First-principles data

When ZnHfS2O (Cc) is calculated with LDA (remark: doubtful: the cell and its end members may not have kept one structure), the enthalpy of mixing ΔH_mix from the R3c end members ZnHfO3 and ZnHfS3 is -2.797 meV per atom. When triclinic Hf2Zn2SO5 (P1) is calculated with MACE-MPA-0 (machine-learned potential) (remark: doubtful), the enthalpy of mixing ΔH_mix from the R3c end members ZnHfO3 and ZnHfS3 is 30.08 meV per atom.